Relaxed structures from a DFT study of an O vacancy near the interface of Hf0.5Zr0.5O2/SiO2 on Si(001)

They can include metastable forms and reference structures, such as a clean host or a free molecule. Learned potentials proposed many of the starting structures, and made any amorphous part.

A periodic cell (H8Hf34O259Si244Zr32), relaxed in HSE06:
577
Lattice="10.8885 10.8885 0 -10.8885 10.8885 0 1.0861 -0.355 38.0228" pbc="T T T"
O -2.558 8.107 0.219
O -8.028 13.609 0.161
O 2.861 13.608 0.161
O -2.558 18.996 0.218
Si -1.418 9.262 0.271
Si -6.852 14.734 0.295
Si 4.036 14.734 0.295
Si -1.418 20.151 0.269
Si 1.602 1.723 0.424
Si 2.015 7.052 0.381
Si -6.773 9.387 0.44
Si 4.116 9.388 0.44
Si 1.601 12.611 0.424
Si 2.015 17.94 0.379
Si -3.676 6.967 0.506
Si -3.675 17.856 0.505
Si -1.704 3.569 0.627
Si -3.376 12.681 0.584
Si 7.511 12.681 0.584
Si -1.704 14.458 0.627
Si 0.252 8.145 1.554
Si -8.053 10.94 1.632
Si 2.836 10.94 1.632
Si 0.252 19.034 1.553
Si 3.032 5.457 1.724
Si -2.401 10.9 1.722
Si 8.488 10.9 1.721
Si -5.21 13.666 1.669
Si 5.678 13.666 1.669
Si 3.032 16.345 1.724
Si -2.57 5.381 1.812
Si -5.244 8.188 1.757
Si 5.644 8.188 1.756
Si -2.57 16.27 1.812
Si 0.109 2.757 1.862
Si 0.109 13.645 1.861
Si -1.092 6.791 3.004
Si -9.353 9.53 3.006
Si 1.535 9.531 3.007
Si -6.61 12.264 2.988
Si 4.278 12.264 2.988
Si -1.092 17.68 3.003
Si 1.567 4.154 3.075
Si -6.54 6.796 3.133
Si 4.348 6.796 3.133
Si -3.847 9.567 3.056
Si 7.042 9.567 3.055
Si 1.567 15.042 3.074
Si -1.098 1.288 3.198
Si -3.958 4.104 3.167
Si -1.098 12.176 3.198
Si -3.958 14.993 3.167
Si -2.533 2.704 4.443
Si 0.221 5.485 4.447
Si -7.97 8.187 4.392
Si -2.475 8.161 4.378
Si 2.919 8.187 4.392
Si -5.251 10.913 4.391
Si 5.638 10.912 4.391
Si -7.953 13.626 4.386
Si -2.533 13.593 4.442
Si 2.935 13.626 4.386
Si 0.221 16.374 4.447
Si -2.475 19.05 4.378
Si -5.239 5.464 4.543
Si -10.625 10.833 4.502
Si 0.263 10.833 4.502
Si -5.239 16.353 4.544
Si -1.149 4.088 5.778
Si 4.259 4.079 5.81
Si -3.824 6.832 5.809
Si 1.576 6.842 5.786
Si -6.596 9.54 5.766
Si -1.144 9.494 5.803
Si 4.293 9.54 5.767
Si -3.899 12.249 5.786
Si 6.989 12.248 5.786
Si -9.276 12.257 5.793
Si 1.613 12.257 5.793
Si -1.149 14.977 5.778
Si 4.259 14.967 5.81
Si -3.824 17.721 5.809
Si 1.576 17.73 5.786
Si -1.144 20.382 5.802
Si 0.221 2.725 7.138
Si 2.918 5.47 7.143
Si -5.219 8.189 7.143
Si 5.67 8.189 7.143
Si -2.518 10.883 7.12
Si 8.371 10.883 7.12
Si -5.243 13.615 7.146
Si 0.221 13.614 7.137
Si 5.645 13.615 7.146
Si 2.917 16.358 7.142
Si -2.488 5.446 7.17
Si 0.215 8.155 7.172
Si -7.929 10.904 7.165
Si 2.96 10.904 7.165
Si -2.488 16.335 7.17
Si 0.215 19.044 7.171
Si -1.165 1.359 8.48
Si -3.881 4.079 8.503
Si 1.568 4.113 8.496
Si -6.586 6.808 8.496
Si -1.137 6.804 8.542
Si 4.303 6.808 8.497
Si -9.31 9.527 8.503
Si -3.854 9.545 8.508
Si 1.58 9.527 8.504
Si 7.035 9.544 8.509
Si -1.164 12.248 8.48
Si -6.567 12.265 8.53
Si 4.322 12.265 8.53
Si -3.881 14.968 8.503
Si 1.568 15.001 8.496
Si -1.137 17.692 8.543
Si 2.961 2.783 9.844
Si 0.177 10.867 9.833
Si 11.065 10.867 9.834
Si 2.961 13.671 9.844
Si -5.233 5.444 9.866
Si 0.218 5.44 9.892
Si 5.657 5.445 9.868
Si -7.928 8.18 9.864
Si -2.514 8.175 9.884
Si 2.962 8.18 9.865
Si 8.375 8.174 9.886
Si -5.186 10.911 9.876
Si 5.703 10.91 9.877
Si -2.531 13.595 9.861
Si 8.356 13.594 9.861
Si 0.218 16.328 9.893
Si 1.569 1.377 11.078
Si 1.57 12.265 11.079
Si -1.196 4.083 11.202
Si -3.894 6.814 11.225
Si 1.594 6.819 11.223
Si 6.998 6.812 11.228
Si -6.525 9.533 11.204
Si 4.366 9.531 11.206
Si -1.194 14.971 11.204
Si 1.594 17.709 11.223
Si 4.325 4.104 11.277
Si -1.174 9.537 11.27
Si 9.714 9.537 11.271
Si -3.853 12.246 11.294
Si 7.035 12.245 11.295
Si 4.325 14.993 11.277
Si 0.181 2.652 12.439
Si -7.913 10.974 12.407
Si 2.976 10.971 12.408
Si 0.184 13.54 12.44
Si -2.545 5.461 12.58
Si 2.974 5.516 12.612
Si -5.199 8.18 12.639
Si 0.228 8.172 12.583
Si 5.694 8.178 12.642
Si -2.54 16.348 12.585
Si 2.975 16.406 12.612
Si 0.229 19.062 12.585
Si -2.548 10.849 12.704
Si 8.34 10.848 12.705
Si -5.201 13.619 12.666
Si 5.685 13.618 12.666
Si 1.538 4.043 13.71
Si 1.678 9.601 13.749
Si 1.542 14.931 13.711
Si -9.212 9.606 13.75
Si -1.153 6.816 13.933
Si -6.603 12.205 13.933
Si -1.091 12.208 13.935
Si 4.287 12.201 13.934
Si 9.794 12.211 13.934
Si -1.146 17.704 13.938
Si -3.864 15.007 14.039
Si 7.018 15.012 14.035
Si -6.628 6.925 14.056
Si 4.265 6.919 14.056
Si -3.875 9.479 14.155
Si 7.018 9.475 14.162
Si 2.628 2.523 15.073
Si 0.051 5.18 15.068
Si 2.631 13.408 15.074
Si 0.06 16.068 15.072
Si 0.571 0.187 15.169
Si -2.157 2.967 15.197
Si -7.599 8.784 15.225
Si 3.291 8.774 15.222
Si -5.78 10.406 15.233
Si 5.109 10.401 15.235
Si 0.575 11.07 15.17
Si -2.145 13.854 15.201
Si -5.028 5.771 15.325
Si 5.866 5.767 15.326
Si -2.638 7.846 15.473
Si 8.259 7.841 15.483
O 1.571 1.398 15.606
O 1.572 12.285 15.602
O -1.041 4.084 15.67
O -1.033 14.974 15.672
O -3.817 6.767 15.777
O 7.076 6.764 15.775
H 0.835 5.804 16.155
H 0.847 16.689 16.159
O 3.049 3.336 16.415
O 3.047 14.217 16.419
O -2.676 13.091 16.545
O 8.184 13.09 16.533
O 0.342 10.255 16.575
H -5.499 10.833 16.633
H 5.385 10.828 16.636
O 0.332 21.145 16.572
O 5.137 5.41 16.738
O 2.512 8.655 16.692
O 5.124 16.302 16.733
O 2.514 19.563 16.698
O -1.965 8.108 16.957
O -1.96 18.973 16.973
Si 1.312 9.367 17.544
Si 1.306 20.267 17.546
O -4.395 14.442 17.903
O 6.493 14.463 17.909
Si 2.593 3.4 17.963
O -0.844 5.939 18.002
Si -3.005 13.623 18.035
Si 7.872 13.626 18.026
Si 2.596 14.272 17.97
O -0.813 16.812 18.016
O 1.079 4.013 18.096
Si 5.331 4.647 18.139
O 1.081 14.877 18.115
Si 5.321 15.548 18.139
Si -1.087 7.528 18.204
O 0.354 8.259 18.227
Si -1.069 18.398 18.214
O 0.361 19.149 18.229
O -1.654 3.499 18.506
O -1.657 14.396 18.543
O 3.841 4.212 18.637
O -8.231 12.808 18.58
O 2.667 12.79 18.582
O 3.838 15.092 18.64
Si -0.38 4.522 18.655
O -8.913 10.281 18.71
O 2 10.258 18.706
Si -0.364 15.401 18.689
O -3.413 12.418 19.003
O 7.46 12.425 19
O -4.957 5.585 19.318
O 5.962 5.559 19.319
Si 2.071 11.649 19.537
Si -8.827 11.671 19.54
O -1.855 7.776 19.639
O -1.826 18.619 19.658
O 0.558 1.279 19.916
O 0.555 12.124 19.895
O -4.254 10.109 19.995
O 6.657 10.113 20.013
O -0.173 4.767 20.229
Si -3.365 11.45 20.281
Si 7.525 11.471 20.289
O -0.143 15.652 20.264
O -1.776 11.127 20.466
O 9.117 11.175 20.477
Si -4.529 5.227 20.84
O -7.959 11.518 20.887
O 2.93 11.51 20.891
Si -4.54 16.122 20.855
Si -0.506 1.057 21.084
O -3.082 4.587 21.127
Si -0.509 11.903 21.063
Si -1.689 8.024 21.237
O -3.086 15.546 21.229
Hf -4.907 8.83 21.327
Hf 5.999 8.832 21.341
Si -1.64 18.883 21.251
O -4.547 6.701 21.531
O 6.292 6.711 21.529
O -5.627 15.074 21.476
O 5.259 15.086 21.475
O -0.517 8.977 21.625
O -0.507 19.894 21.603
O 3.257 5.803 21.721
O -3.813 12.118 21.672
O 7.067 12.134 21.678
O 3.231 16.686 21.718
Zr -1.174 4.503 21.844
O -0.864 2.443 21.916
O -6.758 8.271 21.915
O 4.142 8.287 21.945
O -0.883 13.302 21.869
Zr -1.154 15.336 21.869
O 7.874 8.542 22.029
O -3.039 8.599 22.039
O -1.566 6.622 22.096
O -1.463 17.503 22.15
O 2.838 3.191 22.213
Si 3.878 4.405 22.247
O 1.554 7.728 22.203
O 2.817 14.091 22.219
Si 3.873 15.298 22.242
O 1.535 18.604 22.212
O 0.146 0.325 22.377
Si 3.021 7.228 22.428
O 0.147 11.199 22.367
Si 3.008 18.116 22.421
O -5.465 10.284 22.62
O 5.435 10.288 22.627
Hf -7.764 11.972 22.8
Hf 3.131 11.953 22.806
O 0.385 4.817 23.193
Zr 0.69 9.262 23.167
Zr 0.687 20.165 23.161
O -8.302 10.007 23.307
O 2.589 10.002 23.322
Zr -3.302 17.519 23.322
Zr -3.313 6.67 23.366
Hf -4.312 11.773 23.565
Hf 6.573 11.784 23.572
O -6.012 12.839 23.605
O 4.871 12.848 23.602
O 1.584 1.858 23.772
O 1.589 12.725 23.767
O 3.838 4.628 23.902
O -4.433 5.053 23.872
O 3.833 15.524 23.893
O -2.031 15.775 23.948
O -4.428 15.925 23.88
Hf -0.461 1.595 23.982
O -2.044 4.91 23.976
Hf -0.457 12.493 23.962
O -2.484 12.909 24.027
O 8.4 12.908 24.044
O 3.341 7.238 24.098
O -5.019 7.644 24.097
O 5.878 7.63 24.087
O 3.342 18.142 24.087
Hf 1.841 3.863 24.23
Zr -6.455 9.236 24.174
Zr 4.449 9.222 24.173
Hf 1.836 14.726 24.204
O 0.572 7.863 24.722
Zr -0.487 16.961 24.73
O 0.552 18.788 24.719
Zr -0.471 6.056 24.785
O -2.175 7.475 24.834
O -0.266 10.687 24.787
O 10.62 10.681 24.791
O -2.218 18.345 24.816
O -4.655 10.193 24.942
O 6.239 10.194 24.942
Hf 5.042 5.957 25.044
Hf 5.025 16.847 25.04
O -7.182 11.236 25.128
O 3.711 11.245 25.129
Zr -3.38 14.533 25.073
Zr 7.495 14.544 25.073
O 0.107 3.099 25.315
O 0.114 13.976 25.322
O 1.387 16.421 25.343
O 1.378 5.512 25.502
O -4.316 12.606 25.561
O 6.555 12.615 25.565
Zr -6.356 13.113 25.77
Zr 4.523 13.115 25.774
O 2.687 13.941 25.939
O 2.702 3.037 25.952
O -5.307 14.935 25.991
O 5.57 14.946 25.984
Hf 2.127 18.239 26.043
Hf 2.148 7.344 26.068
O -7.203 8.791 26.079
O 3.705 8.795 26.082
O -4.199 6.299 26.38
O 6.688 6.295 26.389
O 3.754 6.066 26.568
O -2.266 9.774 26.583
O 8.621 9.772 26.575
O -1.087 16.91 26.627
O 3.724 16.952 26.554
O -1.113 6.019 26.66
Hf -2.593 7.602 26.842
Hf 8.299 7.593 26.825
Hf -0.355 10.466 26.83
Hf 10.528 10.464 26.836
Zr -4.058 10.662 26.812
Zr 6.829 10.656 26.813
O 1.461 0.802 26.926
O 1.269 9.143 26.932
O 1.466 11.685 26.92
O 1.266 20.038 26.933
O -2.915 3.774 26.972
Zr -7.868 10.494 26.973
Zr 3.025 10.491 26.974
O -2.904 14.66 26.972
O -0.953 1.49 27.125
O -0.951 12.375 27.132
Hf 0.924 2.739 27.218
Hf 0.923 13.616 27.213
O -6.182 11.808 27.397
O 4.7 11.812 27.402
O -4.367 8.83 27.625
O 6.522 8.827 27.625
Zr -4.402 4.949 27.952
Zr -4.393 15.832 27.953
O 1.897 6.9 28.11
O -0.933 7.934 28.105
O 1.848 17.759 28.076
O -0.93 18.828 28.088
O -3.62 12.055 28.233
O 7.267 12.053 28.23
O -0.507 3.943 28.265
O -0.5 14.83 28.258
O 2.239 3.788 28.393
O 2.241 14.672 28.384
Hf -2.016 13.42 28.459
Hf 8.867 13.418 28.455
O -5.982 14.572 28.522
O 4.903 14.574 28.517
Zr 3.335 16.386 28.549
Zr 3.352 5.495 28.561
O -2.876 6.194 28.607
O -2.853 17.074 28.59
Hf -0.942 5.884 28.823
Hf -0.919 16.776 28.795
O -5.703 6.43 28.901
O 5.204 6.424 28.916
O -8.118 9.708 28.95
O -0.274 10.347 28.927
O 10.609 10.348 28.929
O 2.768 9.723 28.953
Zr 0.812 19.423 29.045
Zr 0.814 8.532 29.05
Zr -5.287 12.794 29.267
Zr 5.6 12.795 29.265
O 0.912 1.884 29.438
O 0.913 12.772 29.438
Hf -5.118 8.354 29.459
Hf 5.775 8.353 29.46
O -3.597 14.37 29.482
O 7.288 14.372 29.48
O -5.49 10.479 29.7
O 5.402 10.483 29.699
O -7.156 12.403 29.962
O 3.734 12.408 29.965
O 0.174 6.949 30.192
O 0.173 17.845 30.186
Hf 2.355 2.978 30.279
O -1.639 12.771 30.34
O 9.247 12.775 30.338
Hf 2.354 13.869 30.275
O 2.9 5.109 30.447
O 2.886 16.005 30.437
O -3.516 8.227 30.461
O 7.378 8.225 30.458
Hf -7.283 10.375 30.59
Hf 3.61 10.379 30.591
Zr -0.008 11.389 30.653
Zr 10.879 11.391 30.655
O -1.343 4.671 30.829
O -1.339 15.553 30.825
O -6.465 8.495 30.977
O 4.425 8.497 30.976
O 0.891 9.372 30.965
O 0.894 20.264 30.962
O -5.045 13.406 31.33
O 5.846 13.405 31.33
Zr -2.969 14.152 31.485
Zr 7.917 14.15 31.485
O 1.966 0.866 31.679
O 1.058 3.701 31.73
O 1.966 11.752 31.679
O 1.061 14.587 31.733
Si -0.305 4.512 32.045
Si -3.172 8.433 32.021
Si 7.719 8.432 32.02
Si -0.303 15.399 32.042
O 3.505 3.391 32.144
O 3.51 14.287 32.134
O -3.806 4.958 32.176
Hf 0.276 7.876 32.223
O -3.804 15.846 32.176
Hf 0.278 18.766 32.219
O 2.406 7.227 32.339
O -1.711 7.876 32.276
O 2.407 18.117 32.338
O -1.708 18.766 32.276
O -3.414 9.98 32.395
O 7.475 9.98 32.392
O -1.004 11.019 32.369
O 9.884 11.022 32.369
Zr 2.517 16.088 32.547
Zr 2.517 5.198 32.55
Si -6.059 13.501 32.602
Si 4.828 13.503 32.599
O 0.347 5.828 32.699
O -3.073 12.62 32.718
O 7.814 12.619 32.718
O 0.349 16.718 32.691
O -7.667 9.857 32.771
O 3.223 9.857 32.773
O -4.367 7.621 32.856
O 6.523 7.621 32.853
O 4.752 5.98 33.047
Hf -6.819 7.973 33.037
Hf 4.069 7.972 33.036
Si -2.474 11.159 33.014
Si 8.413 11.158 33.014
O -6.626 12.023 32.981
O 4.259 12.026 32.978
O 4.751 16.869 33.046
Si -8.134 11.379 33.071
Si 2.752 11.378 33.071
O -1.097 3.608 33.169
Si -4.493 5.972 33.193
Si 6.397 5.972 33.192
O -1.096 14.498 33.168
O -5.46 14.215 33.939
O 5.427 14.216 33.938
O 0.302 8.723 34.018
O 0.304 19.611 34.016
O 1.932 0.794 34.392
O 1.931 11.682 34.392
O 2.45 5.244 34.505
O 2.447 16.133 34.502
O -3.685 5.861 34.604
O -2.627 10.976 34.635
O 8.26 10.974 34.634
O -3.685 16.751 34.604
Si -0.887 3.448 34.825
Si -0.886 14.338 34.824
O 3.428 7.655 34.898
O 3.427 18.544 34.899
O 0.635 2.891 35.178
O 0.635 13.78 35.178
O -1.614 7.469 35.343
O -2.077 13.404 35.345
O 8.811 13.402 35.346
O -1.614 18.359 35.342
O 3.493 2.541 35.428
O -1.246 4.916 35.385
O 3.492 13.43 35.426
O -1.245 15.806 35.384
Si 1.966 1.953 35.535
Si 2.462 6.496 35.529
Si -0.125 8.152 35.454
Si 1.965 12.842 35.535
Si -5.772 13.693 35.466
Si 5.115 13.692 35.465
Si 2.461 17.384 35.528
Si -0.124 19.041 35.452
Si -2.39 6.069 35.573
O -4.675 12.479 35.607
O 6.212 12.479 35.605
Si -2.389 16.958 35.572
Si -3.066 12.15 35.651
Si 7.822 12.149 35.651
O 0.955 7.009 35.823
O 0.954 17.898 35.822
O -0.078 9.229 36.699
O -5.449 14.691 36.715
O 5.44 14.691 36.715
O -0.078 20.118 36.697
O 1.885 1.256 36.995
O 2.89 5.925 36.989
O 1.885 12.145 36.995
O 2.889 16.812 36.987
O -3.011 6.006 37.071
O -3.011 16.895 37.07
O -2.729 11.698 37.154
O 8.158 11.697 37.154
H -0.142 3.638 37.318
H -5.04 9.606 37.253
H 5.849 9.606 37.253
H -0.142 14.527 37.318
O -6.772 7.903 37.989
O 4.116 7.904 37.99
